## α-quartz SiO2(10-10) with 7.6 vicinal silanols per nm², after adsorbing 0.8 HF per nm², 1.31 nm² supercell
rev-vdW-DF2//r2SCAN+rVV10 results
modification-induced vacuum level shift, measured against the potential deep inside the slab: 0.00 eV

## initially bare α-Al2O3(1-102), after adsorbing 8.2 HF per nm², 1.22 nm² cell
r2SCAN+rVV10 results
modification-induced vacuum level shift, measured against the potential deep inside the slab: 2.50 eV

## initially bare bixbyite Y2O3(111) surface at an adsorbed HBr coverage of 6.2 nm⁻², 1.94 nm² supercell
HSE06//r2SCAN+rVV10 results
remark: a rebuilt layer, which a real surface needn't reach
modification-induced vacuum level shift, measured against the potential deep inside the slab: 1.20 eV

## hexagonal La2O3(0001), originally bare, with an adsorbed HF density of 7.5 nm⁻², 1.20 nm² supercell
r2SCAN+rVV10 results
remark: a rebuilt layer, which a real surface needn't reach
modification-induced vacuum level shift, measured against the potential deep inside the slab: -2.14 eV

## hydroxylated m-ZrO2(001) (7.5 bridging OH/nm²) after adsorption of 7.5 HF/nm², 1.07 nm² supercell
r2SCAN+rVV10 results
remark: a rebuilt layer, which a real surface needn't reach
modification-induced vacuum level shift, measured against the potential deep inside the slab: -0.18 eV

## originally bare a-InGaZnO4 slab with 7.7 S atoms/nm² substituted on O sites, 1.16 nm² supercell
rev-vdW-DF2//r2SCAN+rVV10 results
remark: a rebuilt layer, which a real surface needn't reach; one patch of a glass that a learned potential made; the slab may be too thin
modification-induced vacuum level shift, measured against the potential deep inside the slab: 0.40 eV

## initially clean rutile GeO2(110) with 5.6 O atoms per nm² each replaced by 2 Cl atoms, 1.07 nm² supercell
r2SCAN+rVV10 results
remark: a rebuilt layer, which a real surface needn't reach; sensitive to the slab's thickness
modification-induced vacuum level shift, measured against the potential deep inside the slab: -0.72 eV

## initially bare GaN(10-10), after replacing 2.0 N per nm² by 3 F each, 0.99 nm² cell
HSE06//r2SCAN+rVV10 results
modification-induced vacuum level shift, measured against the potential deep inside the slab: 2.60 eV